DFT results

* MoOCl4 adsorbed on bare monoclinic HfO2(-111), coverage 0.76 per nm², intact: ωB97M-V//r2SCAN+rVV10 (remark: not checked against measurements) adsorption energy, defined as E(adsorbate/surface) − E(surface) − E(free adsorbate) -3.29 eV
* a-In–Ga–Zn–O with cation ratio In:Ga:Zn = 3:2:1, In atom (with a share of the trapped electrons; neighbours O at 2.16, 2.20, 2.24, 2.32 and 2.55 Å; nearest metal In at 2.94 Å; 1.67 Å from the defect) at an O vacancy with one H 2.4 Å away (charge -1; as H on metal; the missing O was bonded to 1 In, 1 Ga and 2 Zn; the metals nearest to the vacant site are In at 1.7 Å, In at 1.9 Å, Ga at 2.5 Å, In at 2.5 Å and In at 3.4 Å): HSE06 ΔSCF on r2SCAN geometries (remark: not checked against measurements; a learned potential made the glass; it may ionize in a larger cell; metals trap two of the electrons, and in HSE06 such forms are almost never as stable as charge +1; without the cell's charged background, about 0.2 eV higher per unit of positive charge) In 3d core-level shift (CLS) from the mean In binding energy in the pristine film -0.20 eV
* vanadium (Im-3m, cubic), [111] tensile deformation with full transverse and shear relaxation: DFT-r2SCAN transverse strain along [1-10] at 22.5% tensile strain -6.9 %, transverse strain along [1-10] at 25% tensile strain -7.3 %
* corundum (alumina), complex formed by magnesium substituting for aluminum and magnesium substituting for aluminum, charge 0, spin 1, about Ci symmetry, nucleus: O with 3 Al at 1.82 to 1.94 Å and 1 Mg at 1.94 Å, 2.86 Å from the atom with the most spin, mean of 2 alike: DD-PBE0 on HSE06 geometries ¹⁷O Fermi contact term -1.39 MHz, ¹⁷O dipolar hyperfine coupling T (A∥ = a_iso + 2T) -2.20 MHz, ¹⁷O quadrupolar coupling constant C_Q 2.48 MHz, Voronoi spin population of the atom 0.025 electrons
* encounter complex in the gas-phase silyl-transfer reaction between CoCl2 and SiHCl3 yielding Co(SiCl3)Cl and HCl, on the quartet potential energy surface: ωB97X-D3(BJ) Co–Cl distance (bond broken in the reaction) 2.17 Å, Mayer bond order (MBO) of the Co–Cl bond cleaved during the reaction 0.91, H–Si distance (bond broken in the reaction) 1.46 Å, Mayer bond order (MBO) of the H–Si bond cleaved during the reaction 0.95, Co-Si bond distance (bond that forms during the reaction) 3.10 Å, Mayer bond order (MBO) of the Co–Si bond created during the reaction 0.05
* beta-gallium oxide, complex formed by beryllium substituting for gallium and tin substituting for gallium, charge +1, spin 1/2, on the Ga site with 4 O at a mean 1.84 Å and the Ga site with 6 O at a mean 2.00 Å, about Cs symmetry, nucleus: Ga with 4 O at 1.83 to 1.88 Å, 4.39 Å from the atom with the most spin: DFT-HSE06 nuclear quadrupole coupling constant (NQCC) of gallium-69 17.9 MHz, quadrupole asymmetry parameter 0.45, Voronoi spin population of the atom 0.000 electrons
* interstitial H in amorphous In-Sn-Zn oxide (In:Sn:Zn = 4:1:1), 150-atom sample no. 5: HSE06 + transition-state theory with r2SCAN prefactors (remark: a learned potential made the glass; the activation energy is too high, to judge by measurements on In-Ga-Zn oxides) effective activation energy of defect diffusion, charge state +1, 100 to 400 °C 1.22 eV, log10 of the diffusion prefactor in cm²/s (charge +1, 100 to 400 °C) -1.3
* Ir in place of one Al atom 1.1 Å below the Al-terminated Al3Ta(110) surface: BEEF-vdW on rescaled rev-vdW-DF2 geometries (remark: the same calculation in rev-vdW-DF2 missed its lab check on pure metals) ΔE_sub (Ir from Ir(s), Al to Al(s)) -0.18 eV, segregation energy E_seg with respect to the same type of site at a depth of 4.0 Å (negative if this site is favoured) -0.74 eV
* amorphous Ga-Zn-O with Ga:Zn = 1:5, Zn atom (bonded to 3 O; to 4 O without the defect; 1.90 Å from the defect) at an O vacancy (charge 0; the missing O was bonded to 4 Zn; nearest metals Zn at 1.5 Å, Zn at 1.8 Å, Zn at 1.9 Å, Zn at 2.5 Å and Zn at 3.3 Å): DFT-r2SCAN (remark: such values missed their lab check; a learned potential made the glass) ⁶⁷Zn quadrupolar coupling constant C_Q -13.7 MHz, η (EFG) 0.57
* ZnSnO3 with an amorphous structure, reaction Zn-O + HCl → Zn-Cl + H-O of one molecule with one Zn-O bond, 2 typical bonds, averaged: PBE0-D3(BJ) on r2SCAN+rVV10 geometries (remark: the same calculation in r2SCAN+rVV10 missed its lab check on reaction energies; a learned potential made the glass; the search is unsure in glasses with a metal; many such bonds gave no path; at some sites the attacked bond doesn't fully break; at some sites the energy may include a settling of the glass) reaction energy relative to the gas-phase molecule and the pristine glass (negative = exothermic) 0.37 eV
* NH2/H-terminated AlN(10-10) (one NH2 on each top-layer Al, one H on each top-layer N), Al atom (bonded to 3 Cl, and to 2 N of the surface) of intact adsorbed AlCl3, adsorbate coverage of 1.08 per nm²: PBEsol ΔSCF on r2SCAN+rVV10 geometries (remark: not checked against measurements) Al 2p3/2 BE shift from Al with 3 bonded Cl neighbors in AlCl3 vapor -4.24 eV
* gas-phase dissociation Co(CO)2(NO)(PMe3) → Co(CO)2(NO) + PMe3: r2SCAN-D4//ωB97X-D3(BJ) (remark: not checked against measurements) ΔE_diss(0 K) 2.21 eV